{"formula": "C18H12N2Te2", "sg": "#5", "xc": "PBEsol+D3", "remark": "doubtful: it includes the strain energy of another functional's geometry", "energy of formation [eV/atom]": 0.18}
{"formula": "Cd3HgSe4 (cadmium mercury selenide)", "sg": "#25", "xc": "PET-OMat-S (machine-learned potential)", "energy of formation [eV/atom]": -0.51}